Simulation summary

- Mn<sub>2</sub>In intermetallic in #63: DFT-r2SCAN (remark: not the ground state; doubtful: it relaxed to a cell whose proportions differ from the given one's by over 8%) lowest ω<sub>opt</sub>(Γ) (< 0 if imaginary) 34.67 1/cm
- Ga<sub>7</sub>N<sub>5</sub>P<sub>2</sub> in #119, +1% uniaxial strain along [001]: DFT-r2SCAN average DOS within approximately ±0.4 eV of the Fermi level 0.063 states/eV per atom, E<sub>strained</sub> − E<sub>unstrained</sub> 0.520 meV per atom, uniaxial stress (+ tensile, − compressive) 1.323 GPa
- AgNa<sub>2</sub>AsS<sub>4</sub> in #31, on the lattice of AgCu2AsS4: DFT-r2SCAN computed band-gap energy 1.40 eV
- Ti3NiPd2Ge2Si in Amm2: DFT-r2SCAN reflectance (589 nm) 46.64 %, refractive index at 589 nm 3.454, Im(ñ) at 589 nm 2.461, refractive index at 193 nm 1.801, Im(ñ) at 193 nm 2.119
- iron palladium sulfide FePdS<sub>2</sub> in #187, at 4 GPa: DFT-HSE06 average DOS within approximately ±0.2 eV of the Fermi level 0.307 states/eV per atom, electron spin polarization in an energy window around E<sub>F</sub> 59.56 %, largest local magnetic moment (spin contribution) 2.974 Bohr magnetons
- potassium selenide K<sub>2</sub>Se<sub>5</sub> in #12, at 4 GPa: PBE0 computed band-gap energy 1.94 eV
- strontium cadmium antimonide Sr<sub>2</sub>CdSb<sub>2</sub> in #36: DFT-PBEsol K<sub>0</sub> 34 GPa
- beryllium manganese sulfide BeMnS<sub>2</sub> in #122, at 1.5 GPa: DFT-PBEsol photon energy at which the absorption coefficient reaches 10 μm⁻¹ 1.837 eV, reflectance (589 nm) 35.82 %, refractive index at 589 nm 3.545, Im(ñ) at 589 nm 1.199, refractive index at 193 nm 2.243, Im(ñ) at 193 nm 1.115
- Ag₂CdGeSSe₃ in P1, #1: DFT-r2SCAN m<sub>e</sub>* 0.08 mₑ
- HfTiAg intermetallic in #123: LAK average DOS within approximately ±0.2 eV of the Fermi level 0.380 states/eV per atom
- B-Ta2O5 in C2/c, +2.25% uniaxial strain along [100], other dimensions held: DFT-HSE06 average nearest-neighbor distance 1.899 Å, shortest Ta–neighbor distance in the first coordination shell 1.841 Å, maximum first-shell bond length around tantalum 2.170 Å
- magnesium strontium uranium oxide Mg<sub>2</sub>SrUO<sub>6</sub> in #148: PBEsol+U+D4 (remark: doubtful) hole eff. mass (directional harmonic avg.) 2.776 mₑ